Simulation summary

PBE+D3 predicts that the (10-10) face of wurtzite cadmium sulfide (18.2 Å film) has a computed minimum vertical band gap of 1.273 eV. In the lab, bulk CdS (P63mc) shows a band gap of 2.42 eV (bulk).

PET-OMAD-S (machine-learned potential) predicts that Hf3ZrCN3 (R3m, rhombohedral) has an average volume per atom of 11.7 A^3/atom.

PW91 gives the (10-10) face of BiPd (P63/mmc, hexagonal) (11.2 Å film) an electronic density of states near the Fermi level (within about 0.2 eV) of 0.691 states/eV per atom.

DFT-r2SCAN gives the (001) surface of rock-salt PbSe (Fm-3m) (12.3 Å film) an ionisation energy of 4.51 eV.